Q: What does MGGAC give for a neutral arsenic vacancy (V_As) in monoclinic BaGeAs2O8 in C2/m (36-atom supercell)?
A: The net spin moment of the cell is 1.001 μB and the largest spin moment on one atom is 0.688 μB.

Task: estimate the hybrid DFT (HSE06) result for cobalt incorporated on the vanadium sublattice (Co_V) in rhombohedral AlIn2VO6 in R3 (1/4 substitution).
Answer: net spin moment of the cell 8 μB and largest spin moment on one atom 2.667 μB

Task: estimate the DFT (PBEsol) result for Mg substituting for Sn in D019 Fe3Sn in P63/mmc (1 in 6) (remark: doubtful).
Answer: net spin moment of the cell 39.24 μB

Task: estimate the DFT (PBEsol) result for K substituting for La in rhombohedral LaGaO3 in R-3c (1 in 8) (remark: doubtful: the moment doesn't fit the electron count, so bands are partly filled on this k-mesh).
Answer: net spin moment of the cell 1.34 μB and largest spin moment on one atom 0.098 μB

Q: What does r2SCAN+rVV10 give for a neutral tellurium vacancy (V_Te) (site 2 of 2) in rhombohedral Y8CGe3Te4 in R-3m (32-atom supercell) (remark: doubtful: the moment doesn't fit the electron count, so bands are partly filled on this k-mesh)?
A: The net spin moment of the cell is 0.977 μB and the largest spin moment on one atom is 0.030 μB.

Q: What does DFT (PBEsol) give for a neutral indium vacancy (V_In) (site 8 of 8) in rhombohedral In8P3As4Sb in R3m (48-atom supercell) (remark: doubtful: this method may have relaxed the cell to another structure than the given one)?
A: The net spin moment of the cell is 0.968 μB and the largest spin moment on one atom is 0.110 μB.

Task: estimate the DFT (r2SCAN) result for tin incorporated on the antimony sublattice (Sn_Sb) (site 1 of 2) in orthorhombic RbFrSb3 in Fmmm (1/18 substitution) (remark: doubtful: the moment doesn't fit the electron count, so bands are partly filled on this k-mesh).
Answer: net spin moment of the cell 0.750 μB and largest spin moment on one atom 0.115 μB

Q: What does PBEsol+SOC give for copper incorporated on the calcium sublattice (Cu_Ca) in rhombohedral MgCaLi2Cl6 in R3 (1/4 substitution)?
A: The net spin moment of the cell is 0.996 μB, the largest spin moment on one atom is 0.524 μB and the largest orbital moment on one atom, in size is 0.077 μB.

Q: What does DFT (r2SCAN) give for iodine incorporated on the selenium sublattice (I_Se) in rhombohedral La2OSeF2 in R-3m (1/6 substitution)?
A: The net spin moment of the cell is 1 μB and the largest spin moment on one atom is 0.049 μB.

Q: What does SOGGA give for indium incorporated on the iridium sublattice (In_Ir) in cubic Ni7Ir in Fm-3m (1/4 substitution) (remark: doubtful)?
A: The net spin moment of the cell is 18.74 μB.

Task: estimate the PBEsol+SOC result for cobalt incorporated on the tantalum sublattice (Co_Ta) in LiNbO3-type TaLiO3 (1/8 substitution).
Answer: net spin moment of the cell 1.999 μB, largest spin moment on one atom 1.124 μB and largest orbital moment on one atom, in size 0.109 μB

Q: What does DFT (PBEsol) give for tantalum incorporated on the tungsten sublattice (Ta_W) (site 1 of 2) in rhombohedral WMn3O6 in R-3 (1/4 substitution) (remark: not the ground state)?
A: The net spin moment of the cell is 59 μB and the largest spin moment on one atom is 4.317 μB.

Task: estimate the rVV10 result for the neutral bromine self-interstitial (Br_i) in orthorhombic ReCl2Br2 in Immm (30-atom supercell).
Answer: net spin moment of the cell 1 μB and largest spin moment on one atom 0.838 μB

Q: What does DFT (PBEsol) give for a neutral barium-on-indium antisite (Ba_In) in orthorhombic In2BaS2Se2 in Cccm (28-atom supercell) (remark: doubtful)?
A: The net spin moment of the cell is 0.223 μB and the largest spin moment on one atom is 0.047 μB.

Q: What does TM give for a neutral sodium vacancy (V_Na) in trigonal IrNa2F6 in P-31m (27-atom supercell)?
A: The net spin moment of the cell is 4.002 μB and the largest spin moment on one atom is 0.915 μB.

Task: estimate the optB88-vdW result for a neutral fluorine vacancy (V_F) in tetragonal Rb2TeO2F4 in I4/m (36-atom supercell).
Answer: net spin moment of the cell 1 μB and largest spin moment on one atom 0.267 μB

Q: What does r2SCAN+rVV10 give for a neutral N vacancy (site 3 of 3) in Mg2MnGaN4 in Pmn21 (32-atom cell)?
A: The net spin moment of the cell is 9 μB and the largest spin moment on one atom is 2.327 μB.

Q: What does r2SCAN+rVV10 give for tetragonal Fe2Cd25S27 in I4mm (intermediate pair configuration) (remark: doubtful: the moment doesn't fit the electron count, so bands are partly filled on this k-mesh)?
A: The net spin moment of the cell is 8.304 μB and the largest spin moment on one atom is 3.581 μB.

Task: estimate the r2SCAN-L result for a neutral Li interstitial in Zr3GeO8 in I-42m (24-atom cell).
Answer: net spin moment of the cell 1 μB and largest spin moment on one atom 0.267 μB

Q: What does TM give for mercury incorporated on the indium sublattice (Hg_In) in monoclinic InSc2N3 in P2/m (1/4 substitution)?
A: The net spin moment of the cell is 0.998 μB and the largest spin moment on one atom is 0.140 μB.

Q: What does DFT (LDA) give for bismuth incorporated on the molybdenum sublattice (Bi_Mo) (site 2 of 3) in trigonal Mo3S5Se in P3m1 (1/12 substitution) (remark: doubtful)?
A: The net spin moment of the cell is 0.000 μB and the largest spin moment on one atom is 0.000 μB.

Task: estimate the hybrid DFT (HSE06) result for Y substituting for Np in NpCuPO in P4/nmm (1 in 8).
Answer: net spin moment of the cell 21.3 μB and largest spin moment on one atom 2.837 μB

Task: estimate the DFT (LDA) result for Sb substituting for Ge in Zr2TiGeO8 in I-4 (1 in 4).
Answer: net spin moment of the cell 0.999 μB and largest spin moment on one atom 0.228 μB

Q: What does DFT (PBEsol) give for bromine incorporated on the oxygen sublattice (Br_O) (site 4 of 5) in triclinic LiHFeAsO5 in P-1 (1/20 substitution) (remark: not the ground state)?
A: The net spin moment of the cell is 19 μB and the largest spin moment on one atom is 3.880 μB.

Q: What does LAK give for magnesium incorporated on the tin sublattice (Mg_Sn) in rutile SnO2 (1/8 substitution)?
A: The net spin moment of the cell is 2 μB and the largest spin moment on one atom is 0.251 μB.

Task: estimate the DFT (r2SCAN) result for Ga substituting for Ge in CoGeO3 in C2/c (1 in 8).
Answer: net spin moment of the cell 25 μB and largest spin moment on one atom 2.757 μB

Task: estimate the DFT (PBEsol) result for cadmium incorporated on the indium sublattice (Cd_In) in cubic InAuZr in F-43m (1/8 substitution) (remark: doubtful).
Answer: net spin moment of the cell 0.364 μB and largest spin moment on one atom 0.044 μB

Q: What does DFT (PBEsol) give for a neutral W vacancy in InWO4F in C2/m (42-atom cell)?
A: The net spin moment of the cell is 6 μB.

Q: What does r2SCANh give for tellurium incorporated on the germanium sublattice (Te_Ge) in B20 RuGe in P213 (1/16 substitution)?
A: The net spin moment of the cell is 2 μB and the largest spin moment on one atom is 0.366 μB.

Q: What does DFT (LDA) give for Zn substituting for In (next to 1 As and 3 Sb) in InAl2As2Sb in P3m1 (1 in 8) (remark: doubtful: the moment doesn't fit the electron count, so bands are partly filled on this k-mesh)?
A: The net spin moment of the cell is 0.593 μB and the largest spin moment on one atom is 0.078 μB.

Q: What does DFT (PBEsol) give for nitrogen incorporated on the oxygen sublattice (N_O) (site 2 of 2) in rhombohedral SnCr2ZnO6 in R3 (1/24 substitution)?
A: The net spin moment of the cell is 23 μB and the largest spin moment on one atom is 2.515 μB.

Task: estimate the r2SCAN+rVV10 result for a neutral In vacancy (site 2 of 2) in In3GaN4 in P-4m2 (32-atom cell).
Answer: net spin moment of the cell 3 μB and largest spin moment on one atom 0.620 μB